Calculated properties

formula; case; theory; remark; result
m-zirconium oxide; Se at the O position, O site type: 3 × Zr at mean 2.09 Å, spin polarization 0 μB at q = +2 and 1 μB at q = +1, metastable minimum used for q = +2; r²SCAN; "it has rearranged away from the named sites; one charge is never the lowest (negative U); such values missed their lab check"; "Franck–Condon shift dFC in charge state +2, from the geometry of charge state +1 1.70 eV; electron–phonon coupling strength (Huang–Rhys factor) in charge state +2, from the geometry of charge state +1 49; effective mode energy in charge state +2, one-dimensional +2/+1 configuration coordinate 31 meV; Franck–Condon shift dFC in charge state +1, from the geometry of charge state +2 1.90 eV; electron–phonon coupling strength (Huang–Rhys factor) in charge state +1, from the geometry of charge state +2 81; effective mode energy in charge state +1, one-dimensional +2/+1 configuration coordinate 21 meV"
unsupported 6-cation-layer Hf₀.₅Zr₀.₅O₂ (001) slab cleaved from the tetragonal P42/nmc phase; orientation given in the axes of a 3.6 × 3.6 × 5.2 Å cell, Hf planes alternating with Zr planes, 4 H₂O per surface, in-plane cell area 26 Å²; one-shot HSE06 on r2SCAN+rVV10 orbitals and geometries; "the same calculation in r2SCAN+rVV10 missed its lab check; it may have no barrier to the lower form; only metastable"; surface energy σ (mean of both faces, relative to the crystal and free H2O at 0 K) -0.5 J m⁻²
SrZrO₃ in the perovskite structure with 1 H_i and 1 Zr-site Al per 8 f.u.; most stable of the configurations tested, unstressed, P1 space group; GGA-PBEsol; not checked against measurements; "frequency of the lowest optical mode at Γ in the 41-atom cell without LO-TO splitting 40 1/cm; highest Γ-point optical phonon frequency (41-atom cell, without LO-TO splitting) 2797 1/cm"
the W vacancy on Si-terminated C11b WSi2(112); top atoms shifted to the lowest form found in the cut's own cell; r²SCAN; "not checked against measurements; its lowest form is Si vacancy plus W vacancy plus Si adatom; may depend on the cell's size; this form of the face wouldn't be stable in equilibrium; may not be converged with the cell's size"; effective formation energy, measured from the perfectly stoichiometric bulk crystal at 300 °C 1.29 eV